Calculated properties

[CCSD(T)//ωB97X-D3(BJ)] formation of ReF5 and HF from ReF6 and a free H atom via gas-phase abstraction (remark: the same calculation in ωB97M-V missed its lab check on transition metals' reaction enthalpies; strong spin-orbit coupling is left out): reaction enthalpy at 298 K = -205.4 kJ/mol